Simulation summary

## gaseous Sc(OMe)⁻, doublet, anion of: methoxoscandium
ωB97X-D3(BJ) results
zero-point energy: 1.094 eV
lowest harmonic wavenumber: 88 cm-1
highest harmonic wavenumber: 2985 cm-1

## amorphous InGaZnO4 of low density (5.53 g/cm³), O atom (bonded to 1 Ga and 2 Zn; to 1 Ga and 3 Zn without the defect; 3.57 Å from the defect) at an O vacancy (charge 0; the missing O was bonded to 1 Ga and 3 Zn; nearest metals Zn at 1.7 Å, Ga at 1.8 Å, Zn at 2.2 Å, Zn at 3.3 Å and Zn at 3.5 Å)
DFT (r2SCAN) results
remark: such values missed their lab check; a learned potential made the glass
quadrupole coupling C_Q of ¹⁷O: -3.20 MHz
field-gradient asymmetry η: 0.75

## hydroxylated monoclinic ZrO2(-111), with 4.5 bridging OH per nm², reaction O-H* + HfCl4 → O-HfCl3* + HCl at a full inhibitor layer of butanal (bound by butanal + H* → C4H9O*; 3.0 per nm²), less one molecule per cell,, 1.33 nm² cell
rev-vdW-DF2//r²SCAN+rVV10 results
remark: not checked against measurements; from a constrained structure, not a true saddle; the true top may be higher
transition-state energy (relative to the separated reactants): -2.02 eV
activation barrier (from the adsorbed state): 0.45 eV
shift of the transition-state energy by the inhibitor (inhibited less uninhibited surface, each at its best site): -0.06 eV

## GaEt3 adsorbed on bare CoSi2(111), ending in a Si-Co-Si trilayer, coverage 0.91 × 10¹⁴ cm⁻², molecular state
r²SCAN+rVV10 results
remark: at best metastable, as a reacted form is lower in r2SCAN+rVV10
shortest bond from adsorbate Ga to surface Co: 3.05 Å
largest change in Ga-C bond length on adsorption: 0.043 Å